First-principles data

Mn6Te5S (No. 146), under uniaxial strain of -0.8% in the [11-20] direction
functional: HSE06
theoretical E_gap: 1.61 eV

thortveitite-type In2Si2O7
functional: SevenNet-0 (machine-learned potential)
formation energy from the elements: -2.28 eV per atom